Calculated properties

1. NaSiP (Cmcm, no. 63): DFT (r2SCAN) silicon 3p occupation number per atom 2.6, phosphorus 3p occupation number per atom 4.1, occupied P 3p band center relative to the Fermi level -3.12 eV